First-principles data

| formula | symmetry | case | method | remark | typical distance from La to the nearest La [Å] | typical distance from La to the nearest Si [Å] | typical distance from Si to the nearest Si [Å] |
|---|---|---|---|---|---|---|---|
| LaSi2 (lanthanum disilicide) | #141 | La randomly substituted for Si, 6.2 per 100 lattice sites, or 9% of the Si sites | DFT-PBEsol | from only two cells; the lattice partly rebuilt itself on relaxing; a cell changed shape, which a film might not allow | 3.44 | 3.04 | 2.40 |